Simulation summary

compound	symmetry	case	method	remark	result	experiment
H6IrNaRa	F-43m	point defect Ir(Na)⁰, calculated in a cell of 36 atoms	DFT (r2SCAN)	-	average outward breathing displacement of the defect's nearest neighbours -0.036 angstrom; maximum host-atom displacement 0.067 angstrom	-
CoMo2Ti3	P4/mmm	point defect Ti(Co)⁰, vs. pure elements, 24 atoms/cell	PET-OMat-S (machine-learned potential)	-	E_f 1.2 eV	-
PdZn3	Pm-3m	(111) face, film 6.6 angstroms in thickness	r2SCAN+rVV10	-	work function 4.8 eV	-
UAs	Pm-3m	-	HSEsol	-	near-Fermi-level density of states (DOS, window half-width ≈ 0.2 eV) 0.495 states/eV per atom; spin polarisation in the vicinity of the Fermi level 65.54 %; highest spin moment of any atom 2.414 Bohr magnetons	UAs (NaCl type, Fm-3m): ordered moment = 2.2 μB (for U, low-temperature f1A magnetic phase, neutron diffraction)
AlPd2Y	P6_3/mmc	point defect Si(Al), 1 in every 8 substituted	hybrid DFT (HSE06)	-	near-Fermi-level density of states (DOS, window half-width ≈ 0.4 eV) 0.454 states/eV per atom	-
W2N3	P63/mmc	As substituting for N (3-fold site), 1 in 24	rVV10	-	substitution energy E_sub -0.2 eV	-
O12Ti6W	R-3	-	DFT (PBEsol)	-	C44 79.18 GPa; highest spin moment of any atom 0.974 Bohr magnetons; Poisson's ratio ν_H in the Hill approximation 0.371; longitudinal sound velocity v_l (polycrystalline) 6.782 km s⁻¹; polycrystalline transverse sound velocity 3.069 km s⁻¹; Debye temperature derived from elastic moduli 475.7 K	-
Cd4HgSTe4	R3m	-	DFT (r2SCAN)	-	mean atomic volume 33 A^3/atom	-
Ta4W3	R-3m	point defect Sc(Ta) (next to 5 Ta and 3 W), 1 in every 16 substituted	DFT (r2SCAN)	-	cell length a 4.581 angstrom; lattice constant c 19.65 angstrom; average nearest-neighbor distance at the 8-coordinate dopant site 2.832 angstrom; relative change in volume per atom 0.542 %	-
RuNiAl2	P4/mmm	-	DFT (PBEsol)	-	mean atomic volume 12 A^3/atom	-
Pb2ScBiO6	R-3	-	DFT (PBEsol)	-	mean atomic volume 14 A^3/atom	-
Sb3Y2Zr	I4/mmm	-	r2SCAN+SOC	-	calculated band gap E_g 0.0 eV	-
S3TeVW	P3m1	point defect Vac(S)⁰ (site 5 of 6), calculated in a cell of 36 atoms	HSE06+D3(BJ)	-	net spin magnetization integrated over the cell 4.1 Bohr magnetons; highest spin moment of any atom 1.246 Bohr magnetons	-
Cu2O4SnZn	C2/m	point defect V(Zn)⁰, calculated in a cell of 32 atoms	DD-RSH-CAM	doubtful	calculated width of the largest electronic gap close to E_F 0.987 eV	-
HfS5Se3Sn3	Pm	point defect Pb(Sn) (site 2 of 3), 1 in every 9 substituted	HSE06+D3(BJ)	-	calculated width of the largest electronic gap close to E_F 1.034 eV; calculated gap between the highest occupied and lowest unoccupied levels 1.034 eV	-
Cu4PtTi	F-43m	point defect Hf(Ti), 1 in every 4 substituted	r2SCAN+SOC	-	substitution energy E_sub -0.7 eV	-
Ge8SiSn7	P1	point defect F(i)⁰, calculated in a cell of 32 atoms	hybrid DFT (HSE06)	-	calculated gap between the highest occupied and lowest unoccupied levels 0.000 eV	-
HfK2Li2Se4	C2/m	point defect V(Se)⁰ (3-fold site), vs. pure elements, 27 atoms/cell	DFT (LDA)	doubtful: it includes the strain energy of another functional's geometry	E_f 3.9 eV	-
SSb2Sc3	P-3m1	(10-10) face, film 13.6 angstroms in thickness	HSEsol+SOC	-	calculated band gap E_g 0.0 eV	-
Mg2O3Zn	P4/mmm	point defect Bi(Zn), 1 in every 8 substituted	SCAN	doubtful: it includes the strain energy of another functional's geometry	substitution energy E_sub 6.2 eV	-
Al3Ga2Mg3Pd	P-62m	(10-10) face, film 11.9 angstroms in thickness	DFT (r2SCAN)	-	specific surface energy 1.0 J/m2	-
K4MnCl6	Im-3m	neutral Cl vacancy, 44-atom cell, from the pure elements	DFT (r2SCAN)	-	E_f 4.5 eV	-
Al2Ir3Mn	P-3m1	(10-10) face, film 11.0 angstroms in thickness	PBEsol+DMFT	-	maximum dynamically screened moment of a d shell in the paramagnetic state 3.579 Bohr magnetons; largest instantaneous d-electron local moment 3.743 Bohr magnetons	-
BNi2Rh4Ti2	I4/mmm	substitutional vanadium on the Ti site, 1 in every 8 substituted	DFT (r2SCAN)	-	near-Fermi-level density of states (DOS, window half-width ≈ 0.4 eV) 0.557 states/eV per atom	-